MgV5Ru6, (001) film, ~13 Å thick ({110} of the parent cubic lattice) by HSE06 => work function Φ 5.00 eV